DFT results

| crystal | space group | system | method | remark | theoretical energy gap [eV] | experiment |
|---|---|---|---|---|---|---|
| In2CS | I-42d | - | r²SCAN | - | 0.96 | - |
| SnMnNa2Se4 | I-4 | under uniaxial strain of -2.4% in the [001] direction | r²SCAN | - | 1.41 | - |
| ZnPbS2 | I-42d | - | HSE06 | - | 1.95 | - |
| Ga4Al3As7 | R3 | at 6 GPa | HSE06 | - | 1.98 | - |
| TaNi4 | R-3m | - | HSE06 | - | 0.00 | - |
| orthorhombic SiSe2 | - | - | LDA | doubtful: it relaxed to a cell whose proportions differ from the given one's by over 8% | 1.35 | SiSe2 (phase not stated): band gap = 2.4 eV |
| KGdSSe | R3m | on the lattice of KLaSSe | HSE06 | - | 2.97 | - |
| Zr2WNbS8 | P3m1 | under 1 GPa pressure | SCAN+rVV10 | - | 0.00 | - |
| Ni3Nb4 | P6/mmm | cell parameters taken from Nb4Au3 | LDA | - | 0.00 | - |
| ordered K0.5Na0.5NbO3 | Pmm2 | - | PBEsol | - | 1.95 | - |
| MnLiCs2Cl6 | Fm-3m | - | TPSS | - | 0.00 | - |
| Ag2V3 | I4/mmm | cell parameters taken from Ti3Ag2 | HISS | - | 0.00 | - |
| AgScSe2 | P-3m1 | +2.25% biaxial strain parallel to (10-10) | HSE12 | - | 1.72 | - |
| PbCs2Cl4 | C2/m | - | WC | - | 3.19 | - |
| C16H4Cl4N4 | P-1 | under 0.5 GPa pressure | SCAN+rVV10 | - | 1.75 | - |
| CuNi3 | I4/mmm | - | PBEsol | - | 0.00 | - |
| InS | Pnnm | - | LDA | - | 1.54 | band gap = 1.9 eV (orthorhombic) |
| GaSb | P2/m | - | HSE06 | - | 0.00 | GaSb (phase not stated): band gap = 0.7 eV (direct, Γ15v-Γ1c transition) |
| GaScYLaC | Pmmm | +1.6% biaxial strain parallel to (001) | PBEsol | - | 0.00 | - |
| ScCs3Br6 | Fm-3m | - | HSE06 | - | 4.80 | - |
| AlAgSe2O8 | C2/m | under 6 GPa pressure | PBEsol | - | 1.22 | - |
| CuLaGe | P6_3/mmc | - | r2SCAN-L | - | 0.00 | - |
| RuCr3Mn2Ta2 | Pmmm | - | PBEsol | doubtful | 0.00 | - |
| PbHf4C2Se | P-6m2 | - | HSE06 | - | 0.00 | - |